formula  symmetry  functional  remark  effective mass of electrons [m_e]
orthorhombic thallium copper niobium sulfide TlCu2NbS4  Ama2  DFT (LDA)  -  1.06
AgBiSeF2  Cmcm  DFT-PBEsol  doubtful: two programs disagree under PBEsol  0.50
Cu2MgSiSe2Te2  C2  HISS+SOC  -  0.18
tetragonal LuCuOTe  P4/nmm  HISS  -  2.44
Sb2OSSe  C2/m  r2SCAN+D3(BJ)-ATM  -  0.31
rhombohedral Ga2Al2BP5  R3m  optB88-vdW  -  0.23
trigonal SbGaSO6  P312  DFT (LDA)  -  0.65
monoclinic ordered In0.5Ga0.5I3  C2  SCAN  -  0.92
Na2HgS2  I4/mmm  N12  -  0.37
monoclinic magnesium beryllium oxide Mg2BeO3  Cc  HSEsol+SOC  -  0.39
trigonal TiSi5C6  P3m1  r2SCAN+D3(BJ)-ATM  -  1.20
triclinic zinc metasilicate  P-1  DFT-HSE06  -  0.44
monoclinic ordered Cd0.6Zn0.4S0.2Te0.8  Cm  vdW-DF3-opt2  -  0.06
monoclinic ordered CuZn0.5Cd0.5VO4  C2/m  DFT-PBEsol  doubtful  7.21
BaSn2O3  C2/c  r2SCAN+D3(BJ)-ATM  doubtful  0.59
cubic calcium zirconium sulfide Ca6ZrS8  Fm-3m  DFT-r2SCAN  -  0.66
cubic niobium ruthenium arsenide NbRuAs  F-43m  AK13  -  0.31
cubic copper silver bromide CuAg3Br4  P-43m  DFT-r2SCAN  -  0.21
hexagonal barium strontium zirconium oxide Ba2SrZr3O9  P63/mmc  DFT-PBEsol  -  0.57
monoclinic ordered Sn0.5Ge0.5S2  Pc  DFT-r2SCAN  -  0.42
SnHfO3  P21/m  DFT-PBEsol  -  1.23
trigonal GaGeO3  P-31m  DFT-PBEsol  -  0.27
BeMg2ZnTe4  P-42m  DFT-r2SCAN  doubtful  0.22
monoclinic lead tin mercury selenide Pb2Sn3HgSe6  Cm  DFT-r2SCAN  -  0.19